DFT results

We ran r2SCANh on cobalt chromium nitride (CoCrN2) (space group I-42d, #122) and found that its computed band gap is 0.0 eV. When Zn2Ba5ON4 (space group I4/mmm, #139) is calculated with HSE06, the computed band gap is 1.3 eV. When lithium silver indium telluride (LiAgIn2Te4) (space group I-4, #82) is calculated with DD-r2SCANH with spin-orbit coupling, the computed band gap is 1.6 eV. When mercury iron selenide (HgFe2Se4) (space group Fd-3m, #227) is calculated with r2SCAN+rVV10, the computed band gap is 0.0 eV. When rubidium gallium fluoride (RbGaF3) (space group Fm-3m, #225) is calculated with r2SCAN, the computed band gap is 4.3 eV. When NaLaC2O6 (space group Pmc21, #26) is calculated with PBE0, the computed band gap is 7.4 eV. When Zr2TiTe2 (space group I4/mmm) is calculated with r2SCAN+D4, the computed band gap is 0.0 eV. We ran HSE06 on cesium lanthanum cadmium telluride (CsLaCdTe3) (space group R3m, #160) and found that its computed band gap is 2.0 eV. When lithium lanthanum copper oxide (LiLaCu2O5) (space group P-1, #2) is calculated with HSE06, the computed band gap is 1.7 eV. We ran r2SCANh on NaLiS (space group P4/nmm) and found that its computed band gap is 4.5 eV. When thallium bismuth fluoride (Tl2BiF5) (space group P21/m, #11) is calculated with DD-RSH-CAM with spin-orbit coupling, the computed band gap is 5.5 eV. Measurements on Bi2O3 (P-421c) find a band gap of 2.58 eV (β, tetragonal). When β-Bi2O3 is calculated with HSE06, the computed band gap is 2.7 eV.